[DFT (PBEsol)] LuInTa2O8 (space group P2): arithmetic mean of the Voigt and Reuss shear moduli = 63.59 GPa, isotropic Young's modulus in the Voigt–Reuss–Hill (VRH) scheme = 168.7 GPa, highest Gamma-point phonon wavenumber of the calculated cell = 803.7 cm⁻¹, InTaO4–LuTaO4 mixing energy (P2/c endmembers as reference) = 8.968 meV per atom, Poisson's ratio (Hill) = 0.327, speed of sound (longitudinal, polycrystalline) = 5.290 km s⁻¹
[hybrid DFT (HSE06)] B2NP (space group R3m), (11-20) surface, 8.7 Å film: calculated smallest valence-to-conduction band gap at the same k-point = 1.848 eV
[DFT (PBE)] ZrSn3O8 (zirconium tin oxide) (space group I-42m, no. 121): highest Gamma-point phonon wavenumber of the calculated cell = 689.2 cm⁻¹
[vdW-DF-C09] cubic antiperovskite Na3OCl, neutral oxygen-site vacancy (V_O), 40-atom cell: calculated largest eigenvalue gap in the neighborhood of the Fermi level = 1.258 eV, calculated occupied-unoccupied gap = 1.258 eV
[DFT (PBE)] Ni (111), 8.1 Å film: near-Fermi-level density of states (DOS, window half-width ≈ 0.2 eV) = 1.769 states/eV per atom, spin polarization near the Fermi level = -80.50 %, largest atomic spin magnetic moment = 0.742 μB
[BLYP] CuGaSSe (space group P3m1, no. 156), sulfur-site arsenic (As_S), 25% As: near-Fermi-level density of states (DOS, window half-width ≈ 0.4 eV) = 0.194 states/eV per atom
[DFT (PBE)] GaAlN2 (gallium aluminum nitride) (space group P3m1, no. 156), (11-20) facet, 4.8 Å film: ionisation energy = 5.44 eV
[DFT (PBEsol)] HfSiC2 (space group P3m1, no. 156): second-order elastic constant C13 = 109.5 GPa, second-order elastic constant C33 = 346.6 GPa, second-order elastic constant C44 = 2.85 GPa
[vdW-DF-cx] Ta2O5 (tantalum oxide) (space group Cmmm, no. 65), oxygen-site phosphorus (P_O) (site 1 of 3), 10% P: calculated largest eigenvalue gap in the neighborhood of the Fermi level = 0.582 eV, calculated occupied-unoccupied gap = 0.000 eV [experiment: undoped Ta2O5 (phase not stated): band gap = 3.9 eV]
[HSE06@PBE] Bi2OSe2, neutral selenium-site vacancy (V_Se) (4-fold site) in a sheet, 20-atom cell: calculated largest eigenvalue gap in the neighborhood of the Fermi level = 0.918 eV, calculated occupied-unoccupied gap = 0.918 eV
[PBE+D3] Cu3Al2InO6 (copper aluminum indium oxide) (space group C2/m, no. 12) (remark: doubtful: it includes the strain energy of another functional's geometry): formation energy from the elements = -1.72 eV atom⁻¹
[EAM (force field)] Ta-W-Ag compound TaW3Ag (space group Cm, no. 8), (010) facet, 6.8 Å film: surface energy γ = 1.91 J m-2